Simulation summary

PBEsol gives the (101) face of Th₃Ge₂ (P4/mbm, No. 127) (3.6 Å thick film) an electronic DOS in a window of about ±0.2 eV centered on the Fermi energy of 1.463 states/eV per atom. PBEsol gives the (100) face of Au₃K₂ (Immm, No. 71) (9.7 Å thick film) (remark: doubtful) an electronic DOS in a window of about ±0.2 eV centered on the Fermi energy of 0.172 states/eV per atom. PBE gives CoFeB₂ (Pmn2₁, No. 31) an electronic DOS in a window of about ±0.2 eV centered on the Fermi energy of 0.591 states/eV per atom, a DOS spin polarization near EF of -65.83 % and a largest on-site spin moment of 1.288 μB. PBE gives Cu₂LaSi₂ (I4/mmm, No. 139) an electronic DOS in a window of about ±0.2 eV centered on the Fermi energy of 0.288 states/eV per atom. PBE gives ZrTi2N3 (P-3m1) an electronic DOS in a window of about ±0.2 eV centered on the Fermi energy of 0.377 states/eV per atom. PBEsol gives the (101) face of PtSi₄ (P4/nbm, No. 125) (7.3 Å thick film) an electronic DOS in a window of about ±0.2 eV centered on the Fermi energy of 0.315 states/eV per atom. PBE gives the (101̄0) face of ordered Zr₀.₅Ti₀.₅N (R3̄m, No. 166) (5.4 Å thick film) an electronic DOS in a window of about ±0.2 eV centered on the Fermi energy of 0.558 states/eV per atom. r2SCAN+rVV10 gives Al₂Th (P6/mmm, No. 191) an electronic DOS in a window of about ±0.2 eV centered on the Fermi energy of 0.203 states/eV per atom and an avg. Fermi velocity vF of 4.452 10⁵ m/s.